Within r²SCAN, Ti at the Σ3 (112)[1-10] symmetric tilt grain boundary in fcc Al (substituting for Al 2.9 Å from the boundary plane, one solute atom per 0.78 nm²) (remark: this method missed its lab check; may depend on the cell's size) is found to have an energy of the segregated solute minus that of the solute on a substitutional site in bulk Al of -0.07 eV.